HSE06 run on ScSi2 (scandium disilicide) (Cmcm, #63) finished: calculated E_g = 0.00 eV